## Ga₄BAs₅ (space group R3m), Vac_{B}⁰ center, 40 atoms per supercell, pure elements as reference
LDA results
remark: doubtful: it includes the strain energy of another functional's geometry
E_f: 0.16 eV

## Cd3ZnSSe3 (space group Amm2), neutral Se vacancy (next to 3 Cd and 1 Zn), 32-atom cell, from the pure elements
PET-OMAD-S (machine-learned potential) results
E_f: 2.53 eV

## Zn₃STe₂ (space group P6₃mc)
r2SCAN results
computed largest energy gap near the Fermi level: 0.839 eV
computed energy gap between occupied and unoccupied states: 0.839 eV

## YZrB4 (space group P6/mmm), (11-20) surface, 9.6 Å film
PBEsol results
density of states within about 0.2 eV of the Fermi energy: 0.367 states/eV per atom

## Ba₂Nb₂O₇ (space group C2/m), (110) surface plane, 12.4-Å-thick slab
HISS+SOC results
computed minimum direct band gap: 6.286 eV

## Rb₂ScSbTe₄ (space group P2/m)
r2SCAN results
mean separation ⟨d⟩ between rubidium and its 6 closest neighbors: 3.654 Å

## Al₆As₅Sb (space group R3), Sbᵢ⁰ center, cell size N_atoms = 48
r2SCAN results
net magnetic moment of the simulation cell (spin only): 1 μ_B
largest atomic spin magnetic moment: 0.190 μ_B

## Ti₃Pd₅ (space group P4/mmm), W_{Pd} center (next to 5 Pd and 5 Ti), 1/20 substitution
PBEsol results
density of states within about 0.4 eV of the Fermi energy: 0.867 states/eV per atom